Computed values

Formula & Space group & Theory & Result \\
\hline
tetragonal YV2Ga4 & I4/mmm, #139 & r²SCAN & largest spin moment within a sphere 1.75 μB \\
ZnSn2F6 & C2/m & r2SCAN+rVV10 & electrons per atom (filled shells, Zn 3d) 10; band centre from the valence band top (filled shells, Zn 3d) -4.17 eV; electrons per atom (filled shells, Sn 5s) 1.8; band centre from the valence band top (filled shells, Sn 5s) -3.10 eV; electrons per atom (filled shells, Sn 5p) 0.9; band centre from the valence band top (filled shells, Sn 5p) -3.70 eV \\
rhombohedral La8GeSe3S4 & R-3m, #166 & r2SCAN+rVV10 & formation energy -2.23 eV/atom \\
Fr2RbBr3 & P-3m1 & r2SCAN+rVV10 & mean Bader charge (Fr) 0.84 e; mean Bader charge (Rb) 0.84 e; mean Bader charge (Br) -0.84 e \\
tetragonal CaLa2Pt4Ge3 & P-4m2, #115 & r²SCAN & interband ε2 (3 eV) 9.9; interband ε2 (5 eV) 8.1 \\
monoclinic BaPtO3 (barium platinate) & C2/m, #12 & r2SCAN+SOC & valence spin splitting 0.00 meV; valence spin splitting coefficient α 0.00 eV Å; conduction spin splitting 0.00 meV; conduction spin splitting coefficient α 0.00 eV Å \\
orthorhombic Hf2ZrAlN & Cmcm, #63 & r²SCAN & electrons per atom (filled shells, Hf 5d) 2.9; band centre from the Fermi level (filled shells, Hf 5d) -2.22 eV; electrons per atom (filled shells, Zr 4d) 2.9; band centre from the Fermi level (filled shells, Zr 4d) -2.10 eV; electrons per atom (filled shells, Al 3p) 2.4; band centre from the Fermi level (filled shells, Al 3p) -2.29 eV \\
monoclinic Ba5VN5 & C2/m, #12 & r2SCAN+rVV10 & log moment slope with log volume 1.79; hydrostatic bulk modulus 29.0 GPa \\
monoclinic RaWN3 & C2/m, #12 & r²SCAN & electron mass (along b) 1.1 m_e; electron mass (at 8° from a) 9.0 m_e; electron mass (at 8° from the normal to the ab plane) 40 m_e \\
(C6H8N4)Cl2 & C2/m & r2SCAN+rVV10 & calculated band gap 2.90 eV \\
tetragonal Ti2Zn3 & P4/m, #83 & r²SCAN & bulk modulus 109 GPa \\
trigonal CoRhIr & P3m1, #156 & r²SCAN & mean Bader charge (Co) 0.38 e; mean Bader charge (Rh) -0.12 e; mean Bader charge (Ir) -0.26 e \\